polar Pca2₁ Hf0.5Zr0.5O2 containing Ca on 3.12% of cation sites together with compensating O-site vacancies on 1.56% of O sites, film constrained in plane to the (111) net of the polar phase, biaxially strained by +2%, own lowest-energy orientation, alloy modeled by one Zr16Hf15CaO63 SQS
functional: r2SCAN+rVV10
remark: not checked against measurements
shortest edge of the pseudocubic cell: 5.089 Å
middle edge of the pseudocubic cell: 5.114 Å
longest edge of the pseudocubic cell: 5.296 Å

am-Al2O3 with a surface OH concentration of 7.2 per nm², C atom (bonded to 3 H and C) of intact adsorbed acetic acid, surface coverage 0.90 nm⁻²
functional: HSE06 ΔSCF on r2SCAN+rVV10 geometries
remark: one small patch, and a learned potential made the glass; the surface is metastable, as it has a lower form
core-level C 1s binding energy (from the vacuum level of the adsorbate-free surface, calibrated to one measured line): 291.29 eV

polar Pca2₁ ZrO2 containing Lu on 6.25% of cation sites together with compensating O-site vacancies on 1.56% of O sites, (001) thin film under -2% epitaxial strain, equal biaxial, one Zr30Lu2O63 SQS supercell, single-domain, Cartesian 1 along the longest lattice vector of the polar cell, 3 along +P with fluorite as the zero of polarization
functional: r²SCAN
remark: not checked against measurements
piezoelectric constant e31: -0.58 C/m²
piezoelectric constant e32: -1.78 C/m²
piezoelectric constant e15: -0.01 C/m²
piezoelectric constant e24: 0.84 C/m²

Ga dangling bond (backed by three N) with added H near the interface of SiO2 on GaN(1-100), 0.6 angstroms inside the GaN from interface 1
functional: r²SCAN
remark: one site in one model; shallow levels aren't counted; a lower structure may be missing; the passivant doesn't stay bonded at the defect; the defect moves or rebonds away from this site
stable charge with the Fermi level at the VBM of GaN: 2 e
stable charge with the Fermi level at the CBM of GaN: 0.00 e

elementary step CH2NH* + * → CH2N* + H* on W(110)
functional: harmonic transition-state theory on r2SCAN+rVV10//rev-vdW-DF2
remark: the same calculation in rev-vdW-DF2 missed its lab check on barriers
log10 of the forward rate constant in s⁻¹ (200 °C): 2.4
log10 of the forward rate constant in s⁻¹ (300 °C): 4.3
log10 of the forward rate constant in s⁻¹ (400 °C): 5.7
log10 of the backward rate constant in s⁻¹ (300 °C, per site at unit coverages): -2.2
log10 of the reaction probability per collision from the gas (300 °C): 0.0

low-density amorphous InGaZnO4 (4.75 g/cm³), In atom (bonded to 6 O at 2.07 to 2.56 Å), quenched sample no. 3, free of defects
functional: LAK on r2SCAN geometries
remark: such values missed their lab check, which had only other elements; a learned potential made the glass; the sign means little, as η is near 1
quadrupole coupling C_Q of ¹¹⁵In: -233 MHz

the aqueous cleavage of the Ge-Si bond of Ge(SiH3)2(OH)-SiH3 (a cluster model of SiGe) by OH⁻, 3 further explicit waters, etchant at 1 mol/L, an alternative to the lowest path found, associative path
functional: ωB97M-V/C-PCM//B3LYP-D4
remark: this method missed its lab check; rough, as a constrained structure stands in for a saddle; ωB97M-V's barriers for Ge and SiGe are far above those from measured etch rates
Gibbs energy barrier at 25 °C (largest rise from the reactants or any minimum reached first): 81.3 kJ/mol

first intermediate in the aqueous cleavage of the Si-O bond of Si(OH)3-OPO(OH)2 (a cluster model of phosphosilicate glass) by water, 3 further explicit waters, in pure water, associative path; at this point: adduct
functional: B3LYP-D4/C-PCM
Si-O distance (bond to the leaving group): 1.751 Å

Ru(0001), with a quarter layer of O in hcp hollows (2×2), N atom (bonded to 2 C) of intact adsorbed 1,2,4-triazole, coverage 0.99 per nm²
functional: PBEsol ΔSCF on r2SCAN+rVV10 geometries
remark: its lab check passed, but had no case like this
core-level N 1s binding energy (from the Fermi level, calibrated to one measured line): 398.82 eV

interstitial H in a non-crystalline In-Ga-Zn mixed oxide (In:Ga:Zn = 2:3:1 by moles of metal), q = -1, H–Zn = 1.62 Å, H–Ga = 1.87 Å, nearest O at 2.42 Å from H
functional: r²SCAN
remark: a learned potential made the glass; this method's wavenumbers just missed their lab check
highest harmonic wavenumber of H: 1612 cm-1
Bader charge of H: -0.48 e

splitting of a free, rearranged As(O)H⁺ ion into neutral AsH and a singly charged oxygen cation
functional: ωB97M-V//ωB97X-D3(BJ)
remark: not checked against measurements
dissociation energy at 0 K: 10.30 eV

gaseous Sn(SH)4
functional: PBE0-D3(BJ)
dipole moment: 0.01 D
HOMO energy: -7.66 eV
theoretical HOMO-LUMO gap: 5.58 eV
zero-point energy: 96.8 kJ/mol
standard entropy at 298 K: 432 J/(mol K)
harmonic wavenumber of the strongest infrared band: 366 cm-1

bare TiN(100), reaction [C4H9S]* + W(CO)6 → [C4H9S]W(CO)5* + CO at a full inhibitor layer of butanethiol (bound by BuSH → C4H9S* + ½ H2; 5.6 per nm²), less one molecule per cell,, 1.78 nm² cell
functional: rev-vdW-DF2//r2SCAN+rVV10
remark: not checked against measurements; other bonds change too; the reference layer relaxed to a lower form
reaction energy (from the separated reactants to the adsorbed products): 2.06 eV

the aqueous cleavage of the Ti-O bond of Ti(OH)3-OTi(OH)3 (a cluster model of TiO2) by HF2⁻ with NH4⁺, 3 further explicit waters, etchant at 1 mol/L, its parts already together, a path on which the metal first binds the new group
functional: ωB97M-V/SMD//B3LYP-D4
remark: this method missed its lab check; includes the metal's uptake of water; the metal may hold too few waters; forms with a further bridge, which can be much lower, were left out
electronic energy of the product complex relative to the separated reactants: -113.4 kJ/mol

decomposition of surface-bound H2 to 2 surface-bound hydrogen atoms on Mo(321) already carrying 13.5 H per nm², in-plane cell area 1.11 nm²
functional: r2SCAN+rVV10//rev-vdW-DF2
remark: the same calculation in rev-vdW-DF2 missed its lab check on clean surfaces' barriers
activation barrier from the adsorbed reactant: 0.05 eV
reverse activation barrier from the separately adsorbed products: 0.79 eV
energy of the transition state relative to the gas-phase reactant: -0.26 eV
energy of the transition state less that on the clean surface, both relative to the gas: 0.30 eV

gas-phase dissociative electron attachment e⁻ + APTES → CH3CH2OSi(O)(OCH2CH3)CH2CH2CH2NH2 + C2H5⁻, parent molecule: (3-aminopropyl)triethoxysilane
functional: r2SCAN-D4//ωB97X-D3(BJ)
remark: not checked against measurements
thermochemical threshold energy at 0 K: 3.83 eV